At the r²SCAN+U level, Sc$_2$AlMoO$_6$ (space group #146) shows a Pugh ratio (K/G) of 2.27, a longitudinal sound velocity v$_L$ of 8.31 km s⁻¹, a transverse acoustic velocity of 4.38 km s⁻¹, a mean sound velocity v$_m$ of 4.89 km s⁻¹, a Debye temperature T$_D$ of 658 K and a minimum lattice thermal conductivity of 1.9 W m⁻¹ K⁻¹.

At the r²SCAN+rVV10 level, CuIn$_3$As$_2$Se$_2$ (space group #115) shows a Pugh ratio (K/G) of 2.45, a longitudinal sound velocity v$_L$ of 4.10 km s⁻¹, a transverse acoustic velocity of 2.11 km s⁻¹, a mean sound velocity v$_m$ of 2.36 km s⁻¹, a Debye temperature T$_D$ of 237 K and a minimum lattice thermal conductivity of 0.52 W m⁻¹ K⁻¹.

At the r2SCAN meta-GGA level, Ca4Ir8P7 (space group P21/m) (remark: metallic, and in good metals electrons carry most of the heat) shows a Pugh ratio (K/G) of 2.63, a longitudinal sound velocity v$_L$ of 5.13 km s⁻¹, a transverse acoustic velocity of 2.58 km s⁻¹, a mean sound velocity v$_m$ of 2.89 km s⁻¹, a Debye temperature T$_D$ of 336 K and a minimum lattice thermal conductivity of 0.87 W m⁻¹ K⁻¹.

According to r2SCAN meta-GGA, CaLa$_2$TiO$_6$ (space group #148) has a Pugh ratio (K/G) of 2.59, a longitudinal sound velocity v$_L$ of 5.92 km s⁻¹, a transverse acoustic velocity of 2.99 km s⁻¹, a mean sound velocity v$_m$ of 3.35 km s⁻¹, a Debye temperature T$_D$ of 418 K and a minimum lattice thermal conductivity of 1.2 W m⁻¹ K⁻¹.